Simulation summary

formula	system	method	remark	result
rutile-type TiO2 with 1 substitutional Al on the Ti sublattice and 1 interstitial H per 8-formula-unit cell	pseudomorphic (110) film on IrO2, lowest-energy arrangement identified, space group P1, parent rutile axes, a ≤ b, single-domain constant-strain response at 0 K	PBEsol	the same calculation in r2SCAN+rVV10 missed its lab check; the cell is polar, so this may be a frozen ferroelectric's response; undoped rutile TiO2 comes out much too soft	permittivity between fields of ±1 MV/cm (normal to the film) 80.8; polarization induced by 1 MV/cm (normal to the film, in the stiffer sense) 6.55 μC/cm²; energy density stored at 1 MV/cm (normal to the film, in the stiffer sense) 3.22 J/cm³
rock-salt MgO with 3 Be for Mg in 16 formula units	lowest arrangement found, stress-free, space group Cm, pseudocubic axes a ≤ b ≤ c, single domain at 0 K and fixed strain	LDA	not checked against measurements; r2SCAN+rVV10 misses the rise in permittivity seen in real (Be,Mg)O films	permittivity between fields of ±1 MV/cm (along a) 9.18; polarization induced by 1 MV/cm (along a) 0.72 μC/cm²; energy density stored at 1 MV/cm (along a) 0.36 J/cm³
a (100) superlattice of rutile TiO2 and ZrO2	1 and 3 cation planes in turn, stress-free, space group P2, the ideal rutile cell's axes, single domain at 0 K and fixed strain	r2SCAN+rVV10 with PBEsol's Born charges and ε∞	this method missed its lab check; the cell is polar, so this may be a frozen ferroelectric's response; undoped rutile TiO2 comes out much too soft	permittivity between fields of ±1 MV/cm (normal to the layers) 36.4; polarization induced by 1 MV/cm (normal to the layers) 3.13 μC/cm²; energy density stored at 1 MV/cm (normal to the layers) 1.55 J/cm³
Ruddlesden-Popper-type Sr4Ti3O10	(001) film at +1% biaxial strain, space group Fmm2, the ideal Ruddlesden-Popper cell's axes a ≤ b, single domain at 0 K and fixed strain	r2SCAN+rVV10 with PBEsol's Born charges and ε∞	this method missed its lab check; functionals disagree on whether it's polar; the cell is polar, so this may be a frozen ferroelectric's response	permittivity between fields of ±1 MV/cm (normal to the film) 33.5; polarization induced by 1 MV/cm (normal to the film) 2.88 μC/cm²; energy density stored at 1 MV/cm (normal to the film) 1.44 J/cm³